Q: What does GGA-PBEsol give for an I substitutional on Se (site 1 of 2) in ordered Hg0.4Zn0.6S0.6Se0.4 [R3m, rhombohedral] (site fraction 1/8)?
A: The substitution energy is 0.75 eV.